First-principles data

monoclinic Sn2Mo2Se7S (Pm) by PBE+D3(BJ) (remark: doubtful: the cell and its end members may not have kept one structure) => energy of mixing from SnMoSe4 and SnMoS4 in the P21/m structure 21.23 meV/atom